Task: estimate the PBEsol on r2SCAN+rVV10 geometries result for perovskite-type SrZrO3 incorporating 1 Al on the Zr sublattice and 1 H in the interstices per 8 formula units (lowest-energy config. found, stress = 0, SG P1, pseudocubic a ≤ b ≤ c) (remark: not checked against measurements).
Answer: mean Born effective charge of Sr along a 2.48 e, mean Born effective charge of Sr along b 2.54 e, mean Born effective charge of Sr along c 2.55 e, mean Born effective charge of Zr along a 5.89 e, mean Born effective charge of Zr along b 5.45 e and mean Born effective charge of Zr along c 5.84 e

Q: What does PBEsol on r2SCAN+rVV10 geometries give for Ruddlesden-Popper Sr5Ti4O13 with 2 Sr replaced by La and 2 Ti replaced by Sc per 2 formula units (minimum-energy arrangement found, unstressed, space group P-1, Ruddlesden-Popper parent axes a ≤ b) (remark: not checked against measurements)?
A: The mean Born effective charge of Sr along a is 2.44 e, the mean Born effective charge of Sr along b is 2.45 e, the mean Born effective charge of Sr along c is 2.78 e, the mean Born effective charge of La along a is 4.08 e, the mean Born effective charge of La along b is 4.20 e and the mean Born effective charge of La along c is 4.01 e.